First-principles data

Task: estimate the r2SCAN meta-GGA result for Li₃Pd₂Ga₃ in R3m, no. 160.
Answer: maximum ρλ over the transport axes 12.6 ×10⁻¹⁶ Ω m²

Task: estimate the r2SCAN meta-GGA result for YFe in Cmcm, no. 63.
Answer: maximum ρλ over the transport axes 34.8 ×10⁻¹⁶ Ω m²

Q: What does r2SCAN meta-GGA give for SrCaNi₂In₄ in Amm2, no. 38?
A: The maximum ρλ over the transport axes is 24.3 ×10⁻¹⁶ Ω m².

Task: estimate the r2SCAN meta-GGA result for BaInSn in P6₃/mmc, no. 194.
Answer: maximum ρλ over the transport axes 95.3 ×10⁻¹⁶ Ω m²